First-principles data

compound & symmetry & system & functional & remark & result \\
\hline
NbNiP2 & Pnma & r2SCAN structure, axes b < a < c & r2SCAN & - & Sharvin conductance per unit area through the (001) plane 0.256 ×10¹⁵ S/m²; Sharvin conductance per unit area through the (100) plane 0.306 ×10¹⁵ S/m²; Sharvin conductance per unit area through the (010) plane 0.286 ×10¹⁵ S/m²; Sharvin conductance per unit area through the (110) plane 0.302 ×10¹⁵ S/m²; Sharvin conductance per unit area through the (101) plane 0.307 ×10¹⁵ S/m²; Sharvin conductance per unit area through the (011) plane 0.283 ×10¹⁵ S/m² \\
gas-phase reaction Co(guan)3 → Co(guan)2 + guan & - & guan: N,N'-diisopropyl-2-dimethylamidoguanidinato & ωB97M(2)//PBE0-D3(BJ) & not checked against measurements; the functionals disagree widely; far from the other functionals; a ground state's spin is unsure & enthalpy of bond dissociation at 298 K 215.3 kJ mol⁻¹ \\
gas-phase ion-pair formation e⁻ + nOctSH → CH3CH2CH2CH2CH2CH2CH2CH2⁺ (rearranged) + SH⁻ + e⁻ & - & parent molecule: 1-octanethiol & PBE0-D3(BJ)//ωB97X-D3(BJ) & not checked against measurements & thermodynamic threshold (T = 0 K) 7.68 eV \\
polar orthorhombic (Pca21) HfO2 with Sc on 6.25% of the cation sites and compensating vacancies on 1.56% of the O sites & - & film orientation (001), +1% biaxial strain, Hf30Sc2O63 simulation cell, one quasi-random structure & r2SCAN & not checked against measurements & a-axis lattice constant 5.292 Å; b-axis lattice parameter 5.080 Å; c 5.042 Å \\
gas-phase reaction HfCl4 + cyclo[OSiH2OSiH2OSiH2] → Hf(OSiH2OSiH2OSiH2Cl)Cl3 & - & second reactant: a molecular model of a siloxane ring of three Si; surface modeled: silica & ωB97X-D3(BJ) & - & d(Hf-Cl) for the reacting bond of reactant 1 2.31 Å; Mayer bond index for the Hf-Cl bond that reacts in the first reactant 1.17; Hf Hirshfeld charge (first reactant) 0.66 e; Si–O interatomic distance for the bond undergoing reaction in the second reactant 1.64 Å; Mayer bond order in reactant 2 of the Si–O bond involved in the reaction 1.11; partial atomic charge (Hirshfeld) on the reacting silicon of the second reactant 0.51 e \\
gaseous Ag(NH3) & - & name: amminesilver & binary-encounter-Bethe (BEB) theory on Hartree-Fock orbitals with an ωB97M-V threshold & not checked against measurements; Hartree-Fock's electronic state may differ from DFT's & Maxwellian electron-impact ionization rate coefficient at T_e = 2 eV 2.1e-15 m³/s; Maxwellian electron-impact ionization rate coefficient at T_e = 3 eV 7.6e-15 m³/s; Maxwellian electron-impact ionization rate coefficient at T_e = 5 eV 2.6e-14 m³/s; Maxwellian electron-impact ionization rate coefficient at T_e = 10 eV 8.4e-14 m³/s \\
wurtzite GaN & - & nitrogen vacancy next to a phosphorus-on-nitrogen substitution, charge +1, atom: Ga with 2 N at 1.95 to 1.96 Å and 1 P at 2.22 Å, 1.7 Å from the defect & r2SCAN & - & net Bader charge on Ga in the ground state 0.92 e; shift in the QTAIM atomic charge of Ga from its value in the defect-free crystal -0.69 e \\
amorphous oxide with a metal composition of In:Ga:Zn = 1:3:2 & - & O atom (bonded to 2 Ga and 1 Zn; to 2 Ga and 2 Zn without the defect; 2.68 Å from the defect) at interstitial H (charge -1; as H on metal; nearest metals Ga at 1.6 Å, Zn at 2.0 Å, Ga at 2.6 Å, Ga at 2.9 Å and Ga at 3.0 Å) & LAK on r²SCAN geometries & such values missed their lab check; a learned potential made the glass; usually not the lowest form at this charge & ¹⁷O quadrupole coupling constant (C_Q) 4.00 MHz \\
near-interface Si dangling bond with three C back-bonds at Al2O3/4H-SiC(0001) & - & 0.8 Å into the 4H-SiC from interface 1, the Si face, (0001), of 4H-SiC against Al2O3, total charge 0, reaction: Si• + HF → Si-F + H & r2SCAN & one path at one site in one model; not checked against measurements & formation energy of the initial state from the neutral dangling bond and gas-phase HF -0.45 eV; energy of the final state with respect to the neutral dangling bond plus free HF -0.33 eV; reaction energy ΔE_r with non-interacting reactants and non-interacting products -0.73 eV \\
Al(CH3CH(CH2)CH3)2(CH2CHCH2) adsorbed on Al/Ir-terminated IrAl(110) & - & - & detailed balance with unit sticking on optB88-vdW//rev-vdW-DF2 & the same calculation in rev-vdW-DF2 missed its lab check on binding energies; a pose with a barely broken bond is lower; some starts fell apart, so it may be short-lived & log10 k_des(200 °C) in s⁻¹ -9.6; log10 k_des(300 °C) in s⁻¹ -4.3; log10 k_des(400 °C) in s⁻¹ -0.7 \\
loss of one H atom from adsorbed HfHCl to the Hf/N-terminated HfN(100) surface, leaving HfCl* and H* & - & - & harmonic transition-state theory on optB88-vdW//rev-vdW-DF2 & the same calculation in rev-vdW-DF2 missed its lab check on barriers; the program warned about an electronic state & log₁₀(k_−1/s⁻¹), reverse step, per site with θ = 1 for each reacting adsorbate, T = 300 °C 9.4 \\
non-polar orthorhombic (Pbcn) HfO2 with Gd on 3.12% of the cation sites and F on 1.56% of the anion sites & - & stress-free, one quasi-random Hf31GdO63F cell & r2SCAN & not checked against measurements & shortest cell edge in the pseudocubic setting 4.925 Å; pseudocubic lattice parameter b_pc, with a_pc ≤ b_pc ≤ c_pc 5.232 Å; maximum pseudocubic lattice parameter 5.746 Å \\
freestanding HfO2 membrane with (011) faces and 8 cation layers, derived from the polar oIII polymorph (Pca2_1) & - & polar axis ∥ c, adsorbate-free, P+ and P− faces refer to the as-cut slab & r²SCAN+rVV10 & not checked against measurements; the film left that phase as it relaxed, and what it became depends on the search & ⟨d_bond⟩ in cation layer 7 from the P+ face 2.128 Å; ⟨d_bond⟩ in cation layer 8 from the P+ face 2.104 Å \\
an isolated pair of neutral Li and F atoms & - & lowest electronic state found, head-on collision, by centre-of-mass energy & scalar-relativistic CCSD(T) & not checked against measurements & internuclear separation at closest approach for E = 1 eV 1.026 Å; internuclear separation at closest approach for E = 3 eV 0.984 Å; internuclear separation at closest approach for E = 10 eV 0.881 Å; internuclear separation at closest approach for E = 30 eV 0.720 Å; internuclear separation at closest approach for E = 100 eV 0.4594 Å; internuclear separation at closest approach for E = 300 eV 0.2936 Å \\
amorphous Si3N4 with surface densities of 4.3 NH2 and 4.3 NH per nm² & - & tetrakis(dimethylamido)hafnium adsorbed on a full inhibitor layer of trichloro(propyl)silane (bound by Si(nPr)Cl3 + H* → SiC3H7Cl2* + HCl; 2.6 per nm²), cell footprint 1.16 nm² & rev-vdW-DF2//r²SCAN+rVV10 & not checked against measurements; one patch of a glass that a learned potential made; the slab has a lower form & molecular ΔE_ads (negative for binding) -0.69 eV \\
Ni in place of one Ru atom 2.1 Å below the Ru(0001) surface & - & - & r²SCAN+rVV10 on rescaled rev-vdW-DF2 geometries & the same calculation in rev-vdW-DF2 missed its lab check on pure metals & substitutional incorporation energy of Ni from its ferromagnetic elemental solid, with the displaced Ru placed in solid Ru 0.56 eV; energy of the impurity at this site relative to the same kind of site 4.2 Å deep (negative means more stable here) 0.15 eV \\
alpha-Al2O3 & R-3c & Sb on Al's site, charge +1, spin 1/2, about C3 symmetry, nucleus: Al with 6 O at 1.81 to 1.98 Å, 2.93 Å from the atom with the most spin, mean of 3 alike & PBEsol on HSE06 geometries & this charge is never the stable one & quadrupole coupling constant C_Q(²⁷Al) -3.50 MHz; atomic spin population (Voronoi partitioning) -0.001 electrons \\
gallium zinc oxide (amorphous, 5 Ga per 1 Zn) & - & Ga atom (neighbours O at 1.82, 1.85 and 1.87 Å; H at 1.55 Å; nearest metal Ga at 3.10 Å; 1.55 Å from the defect) at an O vacancy holding two H (charge 0; as two H on metals; the missing O was bonded to 2 Ga and 2 Zn; nearest metals Zn at 1.8 Å, Ga at 2.0 Å, Ga at 2.1 Å, Zn at 2.3 Å and Ga at 3.3 Å) & r2SCAN & not checked against measurements; a learned potential made the glass; with the core hole its sign may differ & initial-state Ga 1s core-level binding energy shift relative to the Ga average in the defect-free film -0.08 eV; change in the atom's initial-state Ga 1s binding energy on introducing the defect -0.27 eV \\
methylated amorphous SiO2 (a model of SiOCH), with 2.8 Si-CH3 and 1.4 OH per nm² & - & reaction CH3O3S* + H2 → MeSO3H + H* at a full inhibitor layer of methanesulfonic acid (bound by MeSO3H + OH* → CH3SO3* + H2O; 0.7 per nm²), 1.45 nm² cell, gas at 10 Pa & transition-state theory on optB88-vdW//r²SCAN+rVV10 & r2SCAN+rVV10 missed its lab check on layers' densities and losses; one patch of a glass that a learned potential made; the slab may have a lower form & log₁₀ of the net reaction rate per surface site (s⁻¹) at 150 °C, side reactions ignored -19.4; log₁₀ of the net reaction rate per surface site (s⁻¹) at 250 °C, side reactions ignored -15.3; log₁₀ of the net reaction rate per surface site (s⁻¹) at 350 °C, side reactions ignored -12.5; log₁₀ of the net reaction rate per surface site (s⁻¹) at 450 °C, side reactions ignored -10.5 \\
hexagonal La2O3 & P-3m1 & titanium-on-lanthanum substitution & r²SCAN with HSE06 band edges & a further charge may be stable; this method missed its lab check & highest thermodynamically stable charge state 1 e \\
one Sb atom on defect-free freestanding single-layer GaSe & - & - & r²SCAN+rVV10 & this method missed its lab check & binding energy at the global-minimum site with respect to the free atom, positive if bound 0.20 eV; E_TS (through-sheet penetration, free atom = 0) 0.98 eV; most favorable site energy measured from bulk antimony 2.59 eV; energy change on moving one Sb atom from the bulk to the transition state for crossing the sheet 3.77 eV \\
gaseous Co(nbd)(C5H5) & - & from the crystal with space group C2/c, 8 formula units per primitive cell, an ordered model of a disordered crystal & rev-vdW-DF2 & - & permanent electric dipole moment (μ) 0.27 D; average cobalt–carbon bond length 2.036 Å \\
gas-phase reaction Si5H12 + HF → Si(SiH3)3F + SiH4 & - & - & transition-state theory on ωB97M-V//PBE0-D3(BJ) & not checked against measurements; the barrier from the reactants' complex may be much higher & log10 of the rate per molecule in s⁻¹ at a co-reactant partial pressure of 100 Pa and 200 °C -14.2; log10 of the rate per molecule in s⁻¹ at a co-reactant partial pressure of 100 Pa and 300 °C -10.9; log10 of the rate per molecule in s⁻¹ at a co-reactant partial pressure of 100 Pa and 400 °C -8.6 \\
a 3-layer stack of BN in Ab Bc Ca stacking & - & sites lettered from the bottom, anions in capitals & LDA & not checked against measurements & fixed lattice constant (a = a_monolayer) 2.489 Å; dipole potential step (upper vacuum relative to lower vacuum) 299.0 mV; out-of-plane 2D polarization (positive upward) 2.647 pC/m \\
electron-attachment-induced cleavage of vapor-phase MoH2F2 into neutral MoHF2 and the atomic hydrogen anion & - & - & B2GP-PLYP-D3(BJ)//ωB97X-D3(BJ) & not checked against measurements; a ground state's spin is unsure & thermodynamic threshold (T = 0 K) 2.01 eV \\
the second transition state in the aqueous cleavage of the Si-H bond of Si(SiH3)(PH2)(OH)-H (a cluster model of silicon with phosphorus) by OH⁻ & - & 3 further explicit waters, etchant at 1 mol/L, associative path; at this point: Si-H breaks & ωB97M-V/SMD//B3LYP-D4 & - & Si(central)–H(leaving) Wiberg index 0.21; IAO partial charge of the central Si 1.15 e; IAO charge on the leaving H -0.43 e \\
WSi2 & I4/mmm & free-standing 1.65 nm diameter [110] nanowire, 72 atoms per repeat, as W24Si48 & PBEsol on rescaled r²SCAN geometries & functionals differ widely on its moments; its moments gain little, and may vanish with more k-points & DOS at E_F 0.518 states/(eV atom) \\
fluorite CaF2 & - & chlorine interstitial, chemical potentials referenced to the elemental phases & HSE06 & a lower state may be missing; not checked against measurements & formation energy (E_F = E_g/2) 2.13 eV; lowest-formation-energy charge state at midgap -1 e; defect formation energy at the valence band maximum (q = +1) 0.92 eV; defect formation energy at the valence band maximum (q = -1) 6.86 eV \\
pristine Mo(110) against AlN(0001) whose top-layer Al atoms carry NH2 (75%) or NH3 (25%) & - & initial uptake of dicarbonyl(methylcyclopentadienyl)(nitrosyl)molybdenum with no inhibitor, precursor pressure at the surface 10 Pa & transition-state theory on rev-vdW-DF2//r²SCAN+rVV10 (no better than guessing on published processes) & this method missed its lab check on sticking probabilities; first steps on ideal surfaces, not a film's selectivity; this approach missed its lab check on selectivity; uptake on Mo(110) may be too high & orders of magnitude by which uptake on Mo(110) is faster than on AlN at 150 °C 19.6; orders of magnitude by which uptake on Mo(110) is faster than on AlN at 250 °C 16.8; orders of magnitude by which uptake on Mo(110) is faster than on AlN at 350 °C 14.9 \\
Zr adatom on freestanding monolayer 1T-ZrSe2 & - & - & r²SCAN+rVV10 & such values missed their lab check & (0/−) thermodynamic transition level above the valence band edge 0.80 eV; (0/−) thermodynamic transition level below the conduction band edge 0.04 eV; (0/-1) charge transition level relative to the vacuum level -5.19 eV; (−/2−) thermodynamic transition level above the valence band edge 1.05 eV; (−/2−) thermodynamic transition level below the conduction band edge -0.21 eV; (-1/-2) charge transition level relative to the vacuum level -4.94 eV \\
the reaction RuO(OH)* → RuO2* + H* on Ru/Si-terminated CsCl-type RuSi(110) & - & - & rev-vdW-DF2 & this method missed its lab check & forward activation barrier from the adsorbed reactant 1.05 eV \\
Co(CO)3(NO) adsorbed on Ir(111), with a quarter layer of O in fcc hollows (2×2) & - & coverage 0.98 per nm², reacted: split into CoC2NO3 (on Ir) and CO (on Ir and O), 1 Co-C bond opened and 1 Co-O bond formed & vdW-DF2 & not checked against measurements; other products may be lower & ΔE_ads, reactive, from the gas phase (exothermic < 0) -1.60 eV \\